HfC [Fm-3m], in tension along [100], other stresses relaxed by RPBE -> true tensile stress at 1% strain 4.24 GPa, true tensile stress at 2.5% strain 9.71 GPa, true tensile stress at 5% strain 16.9 GPa, true tensile stress at 7.5% strain 22.0 GPa
scandium trialuminide [Pm-3m], L12 phase, under P = 8 GPa, tensile loading along [100], remaining stress components relaxed, stress and strain referred to the hydrostatically compressed state by GGA-PBEsol (remark: past the first instability in r2SCAN) -> true tensile stress at 32.5% strain 25.4 GPa, true tensile stress at 35% strain 25.4 GPa, true tensile stress at 37.5% strain 25.6 GPa, true tensile stress at 40% strain 25.8 GPa, true tensile stress at 42.5% strain 26.0 GPa, true tensile stress at 45% strain 26.2 GPa
ruthenium monosilicide [Pm-3m], uniaxial tension along [111] superimposed on a constant hydrostatic tensile stress of 2 GPa, other stress components relaxed, stress and strain relative to the hydrostatic state by r²SCAN -> true tensile stress at 1% strain 1.94 GPa, true tensile stress at 2.5% strain 5.01 GPa, true tensile stress at 5% strain 9.57 GPa
gallium(III) arsenide [F-43m], ordered alloy with Mn on 1 of 8 Ga sites, neutral Ga7MnAs8 supercell, space group F-43m, uniaxial tension along [111], all other stress components relaxed by GGA-PBEsol -> true tensile stress at 15% strain 12.3 GPa, true tensile stress at 17.5% strain 12.7 GPa, true tensile stress at 20% strain 12.5 GPa, true tensile stress at 22.5% strain 6.76 GPa
zinc(II) sulfide [P63mc], WZ, [2-1-10] tension, other σij = 0 by RPBE -> true tensile stress at 15% strain 8.34 GPa, true tensile stress at 17.5% strain 8.83 GPa, true tensile stress at 20% strain 9.10 GPa, true tensile stress at 22.5% strain 9.19 GPa, true tensile stress at 25% strain 9.06 GPa, true tensile stress at 27.5% strain 8.77 GPa
AlP [F-43m], in tension along [110], other stresses relaxed by r²SCAN -> true tensile stress at 30% strain 18.8 GPa
ruthenium metal [P63/mmc], ordered alloy with Nb on 1 of 16 Ru sites, neutral Ru15Nb supercell, space group P-6m2, uniaxial tension along [0001], all other stress components relaxed by RPBE -> true tensile stress at 12.5% strain 34.4 GPa, true tensile stress at 15% strain 33.1 GPa
Co [Fm-3m], in tension along [100], other stresses relaxed by GGA-PBEsol (remark: past the first instability in PBEsol) -> true tensile stress at 45% strain 40.6 GPa, true tensile stress at 47.5% strain 40.1 GPa